Simulation summary

the aqueous oxidation of the Si-Si bond of Si(OSiH3)3-SiH3 (a cluster model of silicon under its native oxide) by H2O2, 3 further explicit waters, etchant at 1 mol/L, one-step oxidation by PBE0-D3(BJ)/SMD//B3LYP-D4 (remark: this method missed its lab check) -> maximum Gibbs energy rise from the reactants or any minimum to a later transition state at 25 °C 98.5 kJ/mol, log10 of the per-bond transition state theory rate in s⁻¹ at 25 °C in 1 M etchant -4.5
B-Nb2O5 in C2/c, S on O's site, on the 8f site with 2 Nb neighbours at a mean 1.94 Å by r²SCAN -> sulfur Bader net charge at a total defect charge of +6 2.60 e, sulfur Bader net charge at a total defect charge of +4 1.44 e, sulfur Bader net charge at a total defect charge of 0 -0.74 e
MoF6* dissociation into MoF5* and F* on the Si-terminated (112) surface of tetragonal MoSi2 with 7.3 preadsorbed H atoms per nm², cell cross-section 1.24 nm^2 by RPBE//rev-vdW-DF2 (remark: the surface itself rearranges; the layer rearranges into a higher form than its reference, and a lower one may exist; the saddle is mainly another motion than the bond's breaking) -> TS energy vs. gas-phase reactant -0.84 eV
CH2C(O)O(ads) → CHC(O)O(ads) + H(ads) on the Ru(10-15) surface by rev-vdW-DF2 -> breaking C-H bond distance at the TS 1.59 Å, magnitude of the TS imaginary frequency with the slab atoms held fixed 854 cm^-1, total net Bader charge of the adsorbed species in the TS geometry -1.13 e, ZPE correction to the forward barrier -0.17 eV
e + HfF2 → F + HfF+ + 2e (dissociative ionization, gas phase) by r2SCAN-D4//ωB97X-D3(BJ) (remark: not checked against measurements; the spin-orbit correction may lower a closed shell slightly too much) -> thermochemical threshold at 0 K 13.87 eV
gas-phase ligand-exchange intermediate (reactants TaCl5 + Al(CH3)3, products Ta(CH3)Cl4 + Al(CH3)2Cl), singlet, with both the reactant and the product bonds by ωB97M-V//ωB97X-D3(BJ) (remark: not checked against measurements) -> enthalpy relative to the separated reactants at 298 K -82.1 kJ/mol
the reaction CH3C(CH2)(CH3)NH2* → CH3C(CH2)CH3* + NH2* on Cu(111) by harmonic transition-state theory on optB88-vdW//rev-vdW-DF2 (remark: the same calculation in rev-vdW-DF2 missed its lab check on barriers) -> base-10 logarithm of the forward reaction rate constant in s⁻¹ at 200 °C 4.0, base-10 logarithm of the forward reaction rate constant in s⁻¹ at 300 °C 5.9, base-10 logarithm of the forward reaction rate constant in s⁻¹ at 400 °C 7.2, log10(k_rev/s⁻¹) at 300 °C, per site at unit coverages 4.0
CoSi2 in No. 225, Cr interstitial defect by RPBE (remark: not checked against measurements) -> relative formation energy of Cr (most stable site = 0) under extreme Co-rich conditions, at which a native defect forms at no energy cost 0.00 eV, relative formation energy of Cr (most stable site = 0) under extreme Si-rich conditions, at which a native defect forms at no energy cost 0.00 eV, E_f − E_f,min for Cr sites at mid-range chemical potentials 0.00 eV
a-Ga2O3, one H2 molecule by r2SCAN on r2SCAN+rVV10 geometries (remark: not checked against measurements; a learned potential made the glass; for the intact gas, which may also react with the glass; in some cells a lower site may be missing) -> median diffusion activation energy E_D (5 cells, maximum along the most favourable pathway through the glass, measured from the most stable site) 1.81 eV
amorphous Al2O3 surface at a coverage of 7.2 OH per nm², Nb atom (bonded to 5 Cl, and to O of the surface) of intact adsorbed NbCl5, at a coverage of 0.90/nm² by HSE06 ΔSCF on r2SCAN+rVV10 geometries (remark: not checked against measurements; one small patch, and a learned potential made the glass; the surface is metastable, as it has a lower form; less sure, as electrons probably drifted into a level that the hole pulls down; less sure for a transition metal in a compound) -> Nb 3d5/2 CLS relative to Nb coordinated to 5 Cl in an isolated NbCl5 molecule -1.52 eV
2H-WSe2, complex formed by a Se vacancy and a H interstitial defect, 2H polytype, at the measured lattice, charge +1, atom: W with 1 H at 2.05 Å and 5 Se at 2.51 to 2.53 Å, 2.0 Å from the defect by HSE06 ΔSCF on r2SCAN geometries (remark: such values missed their lab check, which had only other elements) -> ΔBE(W 4f) vs. defect-free bulk 0.64 eV
Si dangling bond (three C back bonds) near the interface of SiO2 with the polar faces of 4H-SiC, 0.8 Å into the 4H-SiC from interface 1, the Si face, (0001), of 4H-SiC against SiO2, total charge 0, reaction: Si-H → bare Si + H in a nearby bond by RPBE + transition-state theory with a kT/h prefactor (remark: one path at one site in one model; the bonds that change differ from those named; a lower spin state wasn't relaxed; the same calculation in HSE06 missed its lab check) -> log10(k_reverse [s⁻¹]) at 125 °C, incl. ZPE -11.3, log10(k_reverse [s⁻¹]) at 400 °C, incl. ZPE -1.2
[Cd(C2H7NO)(H2O)4]2+ in water, octahedral, singlet, ligand bound by 1 alcohol OH and 1 amine N, protonated at coordinated alcohol O; ligand, in any protonation state: ethanolamine by B3LYP-D4/C-PCM with 12 explicit outer waters -> average bond distance between Cd and the amine N of the ligand 2.292 Å, mean bond length from Cd to the ligand's alcohol OH 2.451 Å, Cd–water bond distance (avg.) 2.360 Å, number of hydrogen bonds accepted from the solute by outer-shell water molecules 10, H-bond count with outer waters (solute as acceptor) 5
reduced-density amorphous InGaZnO4 (ρ = 5.53 g cm⁻³), O atom (bonded to 2 Ga and 1 Zn; 3.20 Å from the defect) at an O vacancy holding one H (charge -1; as H on metal; the missing O was bonded to 4 In; nearest metals In at 1.9 Å, In at 2.0 Å, In at 2.5 Å, In at 2.7 Å and Ga at 3.6 Å) by r²SCAN (remark: not checked against measurements; a learned potential made the glass; metals trap two of the electrons, and in HSE06 such forms are almost never as stable as charge +1; includes a lasting rearrangement of the glass; without the cell's charged background, about 0.2 eV higher per unit of positive charge; with the core hole its sign may differ) -> ΔE_B(O 1s, initial state) with respect to the pristine-film O average 0.30 eV, O 1s BE shift (initial state only, same atom, defective minus pristine) -0.11 eV
c-Si, complex formed by a C interstitial defect and an O interstitial defect, spin state with total moment 1 μB for defect charge +1 and 0 μB for defect charge 0 by r²SCAN (remark: this method missed its lab check) -> E(+/0) - E_VBM 0.18 eV, donor ionization energy (+/0) 0.60 eV
supported cluster of 5 platinum atoms on bare β-Mo2N(001), lowest-energy structure found, unreacted with the surface by RPBE (remark: the same calculation in r2SCAN+rVV10 missed its lab check; a cluster changed between flat and heaped in this method) -> island binding energy per atom with respect to well-separated adatoms (> 0 if bound) -0.11 eV, energy per atom above the bulk-metal reference -0.19 eV, cluster binding energy per atom with respect to atoms in vacuum (> 0 if bound) 5.02 eV
Ge(100)-(2×1), with one H on each dimer atom, SiH4 adsorbed, 1.28 nm² cell by transition-state theory on HSE06-D3(BJ)//r2SCAN+rVV10 (remark: not checked against measurements) -> Arrhenius E_des for intact molecular desorption at 250 °C 0.21 eV, log10 of the rate coefficient for molecular desorption in s⁻¹ at 150 °C 11.3, log10 of the rate coefficient for molecular desorption in s⁻¹ at 250 °C 11.8, log10 of the rate coefficient for molecular desorption in s⁻¹ at 350 °C 12.1, log10 of the rate coefficient for molecular desorption in s⁻¹ at 450 °C 12.3
CH3C(CH)O adsorbed on Co(0001) by optB88-vdW//rev-vdW-DF2 (remark: the same calculation in rev-vdW-DF2 missed its lab check) -> E_f [CH4(g)/H2O(g)/H2(g) reference] 2.55 eV
gaseous ZnH(NEt2), name: (diethylamido)hydridozinc by B2GP-PLYP-D3(BJ)//ωB97X-D3(BJ) (remark: not checked against measurements; the ion is at best metastable) -> adiabatic electron affinity (EA_a) -0.42 eV, vertical detachment energy of the anion 0.64 eV
the reaction Ru(chd)(CO)3* → Ru(cyclo[CH2CHCHCHCHCH])(CO)3* + H* on Al-terminated RuAl(100), chd: 1,3-cyclohexadiene by r2SCAN+rVV10//rev-vdW-DF2 (remark: this method puts whole depositions too far uphill; an adsorbed state has a lower form, perhaps behind a barrier) -> reaction energy for separately adsorbed reactants and products -0.24 eV
MoH2Cp2 adsorbed on Mo(110) by rev-vdW-DF2 (remark: this method missed its lab check on binding energies; some starts fell apart, so it may be short-lived) -> harmonic Gibbs free energy of adsorption at 10 Pa and 200 °C -1.68 eV, harmonic Gibbs free energy of adsorption at 10 Pa and 300 °C -1.39 eV, harmonic Gibbs free energy of adsorption at 10 Pa and 400 °C -1.10 eV
hydrogen-passivated (2×1) reconstruction of the silicon (001) surface, outside the reaction site, reaction SiH3Cl(g) → SiH2Cl* + H* (dissociative adsorption; SiH2Cl goes to the Ge atom and H to the Si atom) at the two atoms of one dimer (bare Si and bare Ge), periodic surface cell, 2.36 nm² by transition-state theory on ωB97M-V//r2SCAN+rVV10 with a CCSD(T) cluster correction (remark: r2SCAN+rVV10 missed its lab check on barriers) -> log10 of the gas-surface reaction rate in s⁻¹ per free site at a reactant gas pressure of 1 Torr and 400 °C 2.4, log10 of the gas-surface reaction rate in s⁻¹ per free site at a reactant gas pressure of 1 Torr and 600 °C 2.3, log10 of the gas-surface reaction rate in s⁻¹ per free site at a reactant gas pressure of 1 Torr and 800 °C 2.3, log10 of the gas-surface reaction rate in s⁻¹ per free site at a reactant gas pressure of 1 Torr and 1000 °C 2.3, log k (base 10, s⁻¹) referenced to the adsorbed state, T = 400 °C 10.4, log k (base 10, s⁻¹) referenced to the adsorbed state, T = 600 °C 10.9
amorphous Ta2O5 with 4.7 OH per nm², tetrakis(dimethylamido)hafnium adsorbed on a full inhibitor layer of bis(dimethylamino)dimethylsilane (bound by SiMe2(NMe2)2 + H* → SiC4H12N* + C2H7N; 3.1 per nm²), less one molecule per cell,, 1.27 nm² cell by ωB97M-V//r2SCAN+rVV10 (remark: not checked against measurements; one patch of a glass that a learned potential made; the slab has a lower form) -> energy of molecular adsorption, with negative values meaning bound -1.03 eV
F/Al(111) with 21.8 F atoms nm⁻² adsorbed on the originally clean surface, 0.83 nm^2 surface supercell by r2SCAN+rVV10 (remark: a rebuilt layer, which a real surface needn't reach) -> mean Bader charge on the unmodified surface, lifted Al bonded to 4 added F 0.01 e, avg. d(Al–Al) of intact backbonds before modification (lifted surface Al bound to 4 added F) 2.820 Å, post-modification mean bond distance of intact back bonds to Al for lifted surface Al coordinated by 4 added F 2.770 Å